Simulation summary

When the elementary reaction SiH2Cl2* → SiHCl2* + H* on the Si-terminated (111) surface of C54-phase TiSi2 at a preadsorbed I coverage of 5.9 nm⁻² (1.36 nm² of surface per periodic cell) is calculated with optB88-vdW//rev-vdW-DF2 (remark: the same calculation in rev-vdW-DF2 missed its lab check on clean surfaces' barriers; the surface itself rearranges; the layer rearranges into a lower form than its reference; the layer has a lower arrangement that the search missed; counts from the reactant's rearranged layer; the top may be too high, as its layer is in a higher form than the reactant's), the Ea from the adsorbed reactant is 1.20 eV.